r2SCAN+rVV10 predicts that the reaction SiCl2(g) + CH3* → CH2(SiHCl2)* (insertion in a surface bond) at a surface Si atom on otherwise H-passivated 4H-SiC (112̄0) surface (an adjacent C capped with H, A_cell = 1.07 nm²) has a length of the new Si-C bond in the product of 1.85 Å and a length of the new Si-H bond in the product of 1.47 Å.